Compound, Method, Remark, Result
R-3m KLaTe2(01-12) on P63/mmc SrCuAs(11-20), r²SCAN+rVV10 with HSE06 band edges, -, barrier height for holes going from KLaTe2 to SrCuAs -1.15 eV; barrier height for electrons going from SrCuAs to KLaTe2 0.28 eV
Pm-3m LaPd3(110) on Pmn21 TaIrTe4(001), r²SCAN+rVV10, -, work of separation W_sep 1.46 J/m²; shortest film–substrate distance 2.52 Å; work function of LaPd3 minus that of TaIrTe4 -0.29 eV
LaSi2 in contact with Ga2AsP(001), r²SCAN with HSE06 band edges, this method failed a lab check: a barrier's change between two contacts on one III–V crystal; this method failed a lab check: a barrier's change between two nitrides or other such compounds on Si or Ge, electron Schottky barrier 0.98 eV; hole Schottky barrier 0.82 eV
YTaO4(010)/CaF2(111) stack, r²SCAN+rVV10, -, work of separation W_sep 0.93 J/m²; shortest film–substrate distance 2.25 Å; interfacial dipole shift 0.95 eV
W(110) bonded to CaTiO3(100), r²SCAN+rVV10, this method failed a lab check: a work of adhesion's change between two substrates, work of separation W_sep 2.03 J/m²; metal–substrate work of adhesion Wa (not exceeding 2σ_metal) 2.03 J/m²; equilibrium wetting angle θeq 119 deg
PtSeTe/MoSe2 bilayer, r²SCAN+rVV10 with HSE06 band edges, -, barrier height for electrons going from MoSe2 to PtSeTe 0.071 eV
Al0.9375Ga0.0625P/Al0.25Ga0.75P on Al0.9375Ga0.0625P(110), HSE06 + SOC, -, barrier height for electrons going from Al0.9375Ga0.0625P to Al0.25Ga0.75P 0.412 eV; barrier height for holes going from Al0.9375Ga0.0625P to Al0.25Ga0.75P -0.432 eV; calculated band gap Eg of Al0.9375Ga0.0625P 2.248 eV; calculated band gap Eg of Al0.25Ga0.75P 2.228 eV
"Mg0.8125Zn0.1875Te/CdTe, coherently strained to (001)-oriented CdTe", HSE06 + SOC, -, barrier height for electrons going from Mg0.8125Zn0.1875Te to CdTe -0.860 eV; barrier height for holes going from Mg0.8125Zn0.1875Te to CdTe -0.487 eV; calculated band gap Eg of Mg0.8125Zn0.1875Te 2.613 eV; calculated band gap Eg of CdTe 1.266 eV
Fm-3m HoTe(100) on F-43m InP(110), r²SCAN+rVV10, -, shortest film–substrate distance 2.73 Å; interfacial dipole shift -1.22 eV
TiO2(100) [P4_2/mnm]/NbO2(100) junction, r²SCAN+rVV10 with HSE06 band edges, -, barrier height for holes going from TiO2 to NbO2 -2.04 eV; barrier height for electrons going from NbO2 to TiO2 -0.18 eV
AlSb(110)/K2Se3(100) stack, r²SCAN+rVV10, -, work of separation W_sep 0.71 J/m²; shortest film–substrate distance 2.45 Å; interfacial dipole shift 0.71 eV
monolayer WSe2 on Pd(111), r²SCAN+rVV10 with HSE06 band edges, "this method failed a lab check: a barrier's change between two contacts, against spectra", electron Schottky barrier 1.128 eV; hole Schottky barrier 0.622 eV